Simulation summary

According to r²SCAN, ZrSc4Mg in P4/mmm, tetragonal has a lattice constant a of 3.240 Å, a lattice constant c of 13.77 Å, a density of 3.395 g/cm³, a mean distance to the nearest neighbour of 3.208 Å and a shortest distance between two atoms of 3.206 Å. At the r²SCAN level, Tl substituting for Al (7-fold site) in SrZn2Al5 in Immm (1 in 20) shows a lattice constant a of 4.228 Å, a lattice constant b of 7.314 Å, a lattice constant c of 10.08 Å, a mean distance from the doped site to its 7 nearest neighbours of 2.884 Å and a change in volume per atom of 1.831 %.